Simulation summary

Within scalar-relativistic MP2, the As–Sr pair (neutral atoms, isolated) (lowest electronic state found, classical scattering, repulsive part of the potential, vs. center-of-mass energy) (remark: not checked against measurements) is found to have a momentum-transfer cross section (at 100 eV) of 4.59 Å², a momentum-transfer cross section (at 300 eV) of 2.76 Å², a momentum-transfer cross section (at 1000 eV) of 1.46 Å² and a momentum-transfer cross section (at 3000 eV) of 0.772 Å². Within scalar-relativistic PBE0, the H–Rb pair (neutral atoms, isolated) (lowest electronic state found, classical scattering, repulsive part of the potential, vs. center-of-mass energy) (remark: not checked against measurements) is found to have a momentum-transfer cross section (at 100 eV) of 1.08 Å², a momentum-transfer cross section (at 300 eV) of 0.458 Å², a momentum-transfer cross section (at 1000 eV) of 0.151 Å² and a momentum-transfer cross section (at 3000 eV) of 0.0479 Å². the As–Sb pair (neutral atoms, isolated) (lowest electronic state found, classical scattering, repulsive part of the potential, vs. center-of-mass energy) was studied in scalar-relativistic CCSD(T) (remark: not checked against measurements), where its momentum-transfer cross section (at 100 eV) equals 4.75 Å² and its momentum-transfer cross section (at 300 eV) equals 3.02 Å². Within scalar-relativistic CCSD(T), the Br–Nb pair (neutral atoms, isolated) (lowest electronic state found, classical scattering, repulsive part of the potential, vs. center-of-mass energy) (remark: not checked against measurements; less sure, as one determinant describes the pair poorly) is found to have a momentum-transfer cross section (at 100 eV) of 4.78 Å², a momentum-transfer cross section (at 300 eV) of 2.96 Å², a momentum-transfer cross section (at 1000 eV) of 1.55 Å² and a momentum-transfer cross section (at 3000 eV) of 0.822 Å². Within scalar-relativistic MP2, the Ru–I pair (neutral atoms, isolated) (lowest electronic state found, classical scattering, repulsive part of the potential, vs. center-of-mass energy) (remark: not checked against measurements) is found to have a momentum-transfer cross section (at 100 eV) of 5.39 Å², a momentum-transfer cross section (at 300 eV) of 3.52 Å², a momentum-transfer cross section (at 1000 eV) of 1.96 Å² and a momentum-transfer cross section (at 3000 eV) of 1.07 Å². Within scalar-relativistic ωB97M-V, the Tc–Cd pair (neutral atoms, isolated) (lowest electronic state found, classical scattering, repulsive part of the potential, vs. center-of-mass energy) (remark: not checked against measurements) is found to have a momentum-transfer cross section (at 100 eV) of 5.11 Å², a momentum-transfer cross section (at 300 eV) of 3.21 Å², a momentum-transfer cross section (at 1000 eV) of 1.84 Å² and a momentum-transfer cross section (at 3000 eV) of 1.01 Å². Within scalar-relativistic MP2, the Be–Pt pair (neutral atoms, isolated) (lowest electronic state found, classical scattering, repulsive part of the potential, vs. center-of-mass energy) (remark: not checked against measurements) is found to have a momentum-transfer cross section (at 100 eV) of 2.40 Å², a momentum-transfer cross section (at 300 eV) of 1.37 Å², a momentum-transfer cross section (at 1000 eV) of 0.643 Å² and a momentum-transfer cross section (at 3000 eV) of 0.286 Å². the Cl–Ti pair (neutral atoms, isolated) (lowest electronic state found, classical scattering, repulsive part of the potential, vs. center-of-mass energy) was studied in scalar-relativistic PBE0 (remark: not checked against measurements), where its momentum-transfer cross section (at 100 eV) equals 3.28 Å², its momentum-transfer cross section (at 300 eV) equals 1.93 Å², its momentum-transfer cross section (at 1000 eV) equals 0.915 Å² and its momentum-transfer cross section (at 3000 eV) equals 0.406 Å². Within scalar-relativistic r²SCAN, the C–Ar pair (neutral atoms, isolated) (lowest electronic state found, classical scattering, repulsive part of the potential, vs. center-of-mass energy) (remark: not checked against measurements) is found to have a momentum-transfer cross section (at 100 eV) of 2.07 Å², a momentum-transfer cross section (at 300 eV) of 1.11 Å², a momentum-transfer cross section (at 1000 eV) of 0.439 Å² and a momentum-transfer cross section (at 3000 eV) of 0.168 Å². the Ar–Re pair (neutral atoms, isolated) (lowest electronic state found, classical scattering, repulsive part of the potential, vs. center-of-mass energy) was studied in scalar-relativistic r²SCAN (remark: not checked against measurements), where its momentum-transfer cross section (at 100 eV) equals 4.24 Å², its momentum-transfer cross section (at 300 eV) equals 2.62 Å², its momentum-transfer cross section (at 1000 eV) equals 1.42 Å² and its momentum-transfer cross section (at 3000 eV) equals 0.733 Å². an isolated pair of neutral Zn and Ge atoms (lowest electronic state found, classical scattering by the repulsive part of the potential, by centre-of-mass energy) was studied in scalar-relativistic PBE0 (remark: not checked against measurements), where its momentum-transfer cross section (at 100 eV) equals 3.65 Å², its momentum-transfer cross section (at 300 eV) equals 2.33 Å², its momentum-transfer cross section (at 1000 eV) equals 1.27 Å² and its momentum-transfer cross section (at 3000 eV) equals 0.646 Å². the Br–Ba pair (neutral atoms, isolated) (lowest electronic state found, classical scattering, repulsive part of the potential, vs. center-of-mass energy) was studied in scalar-relativistic Hartree-Fock (remark: not checked against measurements), where its momentum-transfer cross section (at 100 eV) equals 5.88 Å², its momentum-transfer cross section (at 300 eV) equals 3.50 Å², its momentum-transfer cross section (at 1000 eV) equals 1.85 Å² and its momentum-transfer cross section (at 3000 eV) equals 0.967 Å². Within scalar-relativistic LDA, the Rh–W pair (neutral atoms, isolated) (lowest electronic state found, classical scattering, repulsive part of the potential, vs. center-of-mass energy) (remark: not checked against measurements) is found to have a momentum-transfer cross section (at 100 eV) of 4.69 Å², a momentum-transfer cross section (at 300 eV) of 3.23 Å², a momentum-transfer cross section (at 1000 eV) of 1.95 Å² and a momentum-transfer cross section (at 3000 eV) of 1.10 Å². Within scalar-relativistic Hartree-Fock, an isolated pair of neutral O and Cl atoms (lowest electronic state found, classical scattering by the repulsive part of the potential, by centre-of-mass energy) (remark: not checked against measurements) is found to have a momentum-transfer cross section (at 100 eV) of 2.02 Å², a momentum-transfer cross section (at 300 eV) of 1.20 Å², a momentum-transfer cross section (at 1000 eV) of 0.507 Å² and a momentum-transfer cross section (at 3000 eV) of 0.201 Å². the Zr–Cs pair (neutral atoms, isolated) (lowest electronic state found, classical scattering, repulsive part of the potential, vs. center-of-mass energy) was studied in scalar-relativistic LDA (remark: not checked against measurements), where its momentum-transfer cross section (at 100 eV) equals 5.84 Å², its momentum-transfer cross section (at 300 eV) equals 3.60 Å², its momentum-transfer cross section (at 1000 eV) equals 1.93 Å² and its momentum-transfer cross section (at 3000 eV) equals 1.03 Å². the Li–Be pair (neutral atoms, isolated) (lowest electronic state found, classical scattering, repulsive part of the potential, vs. center-of-mass energy) was studied in scalar-relativistic PBE0 (remark: not checked against measurements), where its momentum-transfer cross section (at 100 eV) equals 0.688 Å², its momentum-transfer cross section (at 300 eV) equals 0.269 Å² and its momentum-transfer cross section (at 1000 eV) equals 0.0690 Å². the Br–Pb pair (neutral atoms, isolated) (lowest electronic state found, classical scattering, repulsive part of the potential, vs. center-of-mass energy) was studied in scalar-relativistic CCSD(T) (remark: not checked against measurements), where its momentum-transfer cross section (at 100 eV) equals 5.39 Å², its momentum-transfer cross section (at 300 eV) equals 3.44 Å², its momentum-transfer cross section (at 1000 eV) equals 1.96 Å² and its momentum-transfer cross section (at 3000 eV) equals 1.07 Å². Within scalar-relativistic Hartree-Fock, the Zn–Ag pair (neutral atoms, isolated) (lowest electronic state found, classical scattering, repulsive part of the potential, vs. center-of-mass energy) (remark: not checked against measurements) is found to have a momentum-transfer cross section (at 100 eV) of 4.41 Å², a momentum-transfer cross section (at 300 eV) of 2.76 Å², a momentum-transfer cross section (at 1000 eV) of 1.48 Å² and a momentum-transfer cross section (at 3000 eV) of 0.801 Å². the Kr–Xe pair (neutral atoms, isolated) (lowest electronic state found, classical scattering, repulsive part of the potential, vs. center-of-mass energy) was studied in scalar-relativistic CCSD(T) (remark: the same calculation in r2SCAN missed its lab check on noble gases' repulsion below 80 eV), where its momentum-transfer cross section (at 100 eV) equals 6.05 Å² and its momentum-transfer cross section (at 300 eV) equals 3.54 Å². the isolated neutral Pd–Pd diatomic system (lowest electronic state found, classical scattering, repulsive part of the potential, vs. center-of-mass energy) was studied in scalar-relativistic Hartree-Fock (remark: not checked against measurements), where its momentum-transfer cross section (at 100 eV) equals 4.96 Å², its momentum-transfer cross section (at 300 eV) equals 3.17 Å², its momentum-transfer cross section (at 1000 eV) equals 1.83 Å² and its momentum-transfer cross section (at 3000 eV) equals 1.02 Å². Within scalar-relativistic r²SCAN, the Rb–I pair (neutral atoms, isolated) (lowest electronic state found, classical scattering, repulsive part of the potential, vs. center-of-mass energy) (remark: not checked against measurements) is found to have a momentum-transfer cross section (at 100 eV) of 5.89 Å², a momentum-transfer cross section (at 300 eV) of 3.51 Å², a momentum-transfer cross section (at 1000 eV) of 1.87 Å² and a momentum-transfer cross section (at 3000 eV) of 0.982 Å². the Be–Cd pair (neutral atoms, isolated) (lowest electronic state found, classical scattering, repulsive part of the potential, vs. center-of-mass energy) was studied in scalar-relativistic CCSD(T) (remark: not checked against measurements; less sure, as one determinant describes the pair poorly), where its momentum-transfer cross section (at 100 eV) equals 2.37 Å², its momentum-transfer cross section (at 300 eV) equals 1.30 Å², its momentum-transfer cross section (at 1000 eV) equals 0.566 Å² and its momentum-transfer cross section (at 3000 eV) equals 0.237 Å². Within scalar-relativistic r²SCAN, the W–Pb pair (neutral atoms, isolated) (lowest electronic state found, classical scattering, repulsive part of the potential, vs. center-of-mass energy) (remark: not checked against measurements) is found to have a momentum-transfer cross section (at 100 eV) of 6.01 Å², a momentum-transfer cross section (at 300 eV) of 3.92 Å², a momentum-transfer cross section (at 1000 eV) of 2.30 Å² and a momentum-transfer cross section (at 3000 eV) of 1.34 Å². Within scalar-relativistic Hartree-Fock, the Nb–Ba pair (neutral atoms, isolated) (lowest electronic state found, classical scattering, repulsive part of the potential, vs. center-of-mass energy) (remark: not checked against measurements) is found to have a momentum-transfer cross section (at 100 eV) of 5.82 Å², a momentum-transfer cross section (at 300 eV) of 3.66 Å², a momentum-transfer cross section (at 1000 eV) of 1.97 Å² and a momentum-transfer cross section (at 3000 eV) of 1.05 Å². Within scalar-relativistic ωB97M-V, an isolated pair of neutral V and Co atoms (lowest electronic state found, classical scattering by the repulsive part of the potential, by centre-of-mass energy) (remark: not checked against measurements) is found to have a momentum-transfer cross section (at 100 eV) of 2.88 Å², a momentum-transfer cross section (at 300 eV) of 1.81 Å², a momentum-transfer cross section (at 1000 eV) of 0.999 Å² and a momentum-transfer cross section (at 3000 eV) of 0.520 Å². Within scalar-relativistic PBE0, an isolated pair of neutral Ca and Ba atoms (lowest electronic state found, classical scattering by the repulsive part of the potential, by centre-of-mass energy) (remark: not checked against measurements; the basis may hold a barely bound electron too tightly) is found to have a momentum-transfer cross section (at 1000 eV) of 1.48 Å² and a momentum-transfer cross section (at 3000 eV) of 0.739 Å². the Tc–Ru pair (neutral atoms, isolated) (lowest electronic state found, classical scattering, repulsive part of the potential, vs. center-of-mass energy) was studied in scalar-relativistic MP2 (remark: not checked against measurements; less sure, as one determinant describes the pair poorly; far from CCSD(T), as second order isn't enough), where its momentum-transfer cross section (at 100 eV) equals 4.36 Å², its momentum-transfer cross section (at 300 eV) equals 2.98 Å², its momentum-transfer cross section (at 1000 eV) equals 1.78 Å² and its momentum-transfer cross section (at 3000 eV) equals 0.957 Å². an isolated pair of neutral Br and In atoms (lowest electronic state found, classical scattering by the repulsive part of the potential, by centre-of-mass energy) was studied in scalar-relativistic ωB97M-V (remark: not checked against measurements), where its momentum-transfer cross section (at 100 eV) equals 4.84 Å², its momentum-transfer cross section (at 300 eV) equals 3.07 Å², its momentum-transfer cross section (at 1000 eV) equals 1.73 Å² and its momentum-transfer cross section (at 3000 eV) equals 0.901 Å². the Zn–Ga pair (neutral atoms, isolated) (lowest electronic state found, classical scattering, repulsive part of the potential, vs. center-of-mass energy) was studied in scalar-relativistic PBE0 (remark: not checked against measurements), where its momentum-transfer cross section (at 100 eV) equals 3.63 Å², its momentum-transfer cross section (at 300 eV) equals 2.31 Å², its momentum-transfer cross section (at 1000 eV) equals 1.25 Å² and its momentum-transfer cross section (at 3000 eV) equals 0.630 Å². Within scalar-relativistic MP2, the Rh–Lu pair (neutral atoms, isolated) (lowest electronic state found, classical scattering, repulsive part of the potential, vs. center-of-mass energy) (remark: not checked against measurements; less sure, as one determinant describes the pair poorly; far from CCSD(T), as second order isn't enough) is found to have a momentum-transfer cross section (at 100 eV) of 4.59 Å² and a momentum-transfer cross section (at 300 eV) of 3.14 Å². the C–Hf pair (neutral atoms, isolated) (lowest electronic state found, classical scattering, repulsive part of the potential, vs. center-of-mass energy) was studied in scalar-relativistic LDA (remark: not checked against measurements), where its momentum-transfer cross section (at 100 eV) equals 2.52 Å², its momentum-transfer cross section (at 300 eV) equals 1.54 Å², its momentum-transfer cross section (at 1000 eV) equals 0.771 Å² and its momentum-transfer cross section (at 3000 eV) equals 0.362 Å². Within scalar-relativistic MP2, the Zr–Pd pair (neutral atoms, isolated) (lowest electronic state found, classical scattering, repulsive part of the potential, vs. center-of-mass energy) (remark: not checked against measurements) is found to have a momentum-transfer cross section (at 100 eV) of 4.56 Å², a momentum-transfer cross section (at 300 eV) of 3.03 Å², a momentum-transfer cross section (at 1000 eV) of 1.77 Å² and a momentum-transfer cross section (at 3000 eV) of 0.943 Å².